First-principles data

When NbIrTiAl in F-43m is calculated with PET-OMat-S (machine-learned potential) (remark: not the ground state; without LO-TO splitting), the maximum zone-center phonon frequency (no LO-TO splitting) is 298 cm⁻¹.
When triclinic CsMgBeBr5 (cesium magnesium beryllium bromide) in P1 (constrained to the CsMgBeCl5 lattice) is calculated with DFT (PBEsol) (remark: without LO-TO splitting), the maximum zone-center phonon frequency (no LO-TO splitting) is 557 cm⁻¹.
When trigonal AsSeCl in P3m1 (pressure: 4 GPa) is calculated with PET-MAD-S 1.6+D3(BJ) (machine-learned potential) (remark: without LO-TO splitting), the maximum zone-center phonon frequency (no LO-TO splitting) is 293 cm⁻¹.
When CaNi3ZnAl in P2/m (-0.5% uniaxial strain along [100]) is calculated with r2SCAN meta-GGA (remark: without LO-TO splitting), the maximum zone-center phonon frequency (no LO-TO splitting) is 367 cm⁻¹.
We ran MACE-MPA-0 (machine-learned potential) on PdAuSn4 in P4/mmm (remark: without LO-TO splitting) and found that its maximum zone-center phonon frequency (no LO-TO splitting) is 136 cm⁻¹.
When orthorhombic Rb2TlKH4 (rubidium thallium potassium hydride) in Cmmm (constrained to the CsRb2KH4 lattice) is calculated with BEEF-vdW (remark: without LO-TO splitting), the maximum zone-center phonon frequency (no LO-TO splitting) is 699 cm⁻¹.
When orthorhombic copper germanium sulfide (Cu2GeS3) in Imm2 is calculated with PET-OMAD-S (machine-learned potential) (remark: without LO-TO splitting), the maximum zone-center phonon frequency (no LO-TO splitting) is 383 cm⁻¹.
We ran DFT (PBEsol) on tetragonal MgSc2Pd3 intermetallic in P4/mmm (pressure: 10 GPa) (remark: without LO-TO splitting) and found that its maximum zone-center phonon frequency (no LO-TO splitting) is 326 cm⁻¹.
When trigonal AlGa5P4As2 in P3m1 is calculated with DFT (PBEsol) (remark: without LO-TO splitting), the maximum zone-center phonon frequency (no LO-TO splitting) is 454 cm⁻¹.
When BaRhPO6 in P312 is calculated with DFT (PBEsol) (remark: without LO-TO splitting), the maximum zone-center phonon frequency (no LO-TO splitting) is 731 cm⁻¹.
When tetragonal AgSc4AlSe8 (silver scandium aluminum selenide) in P-42m is calculated with r2SCAN meta-GGA (remark: without LO-TO splitting), the maximum zone-center phonon frequency (no LO-TO splitting) is 356 cm⁻¹.
When delafossite PdRhO2 (under uniaxial strain of -2% in the [11-20] direction) is calculated with HSE06 hybrid DFT (remark: without LO-TO splitting), the maximum zone-center phonon frequency (no LO-TO splitting) is 711 cm⁻¹. In the lab, unstrained PdRhO2 (delafossite, R-3m) shows a highest zone-centre phonon of 664 cm⁻¹ (A1g, highest of Raman-active modes only, Raman scattering).
When orthorhombic SrSbNO2 in Ima2 is calculated with r2SCAN meta-GGA (remark: without LO-TO splitting), the maximum zone-center phonon frequency (no LO-TO splitting) is 885 cm⁻¹.
When triclinic SrScF5 (strontium scandium fluoride) in P-1 (constrained to the SrAuF5 lattice) is calculated with DFT (PBEsol) (remark: without LO-TO splitting), the maximum zone-center phonon frequency (no LO-TO splitting) is 547 cm⁻¹.
We ran r2SCAN meta-GGA on trigonal Nb2Os intermetallic in P-3m1 (remark: without LO-TO splitting) and found that its maximum zone-center phonon frequency (no LO-TO splitting) is 251 cm⁻¹.
We ran r2SCAN meta-GGA on hcp Co in P63/mmc (remark: doubtful: the result may have an error that comes from the set-up or the analysis; without LO-TO splitting) and found that its maximum zone-center phonon frequency (no LO-TO splitting) is 121 cm⁻¹.